Simulation summary

Within r2SCAN meta-GGA, lead replacing hafnium in CHfNTi (#160) (sublattice concentration 1/7) is found to have a D(E) averaged from about 0.4 eV below to about 0.4 eV above E$_{F}$ of 0.298 states/eV per atom.